Calculations on the (110) surface plane of cubic double perovskite Ba2CaMoO6 (5.9 Å film) with PET-OMAD-S (machine-learned potential) yield a surface energy γ of 0.90 J m⁻².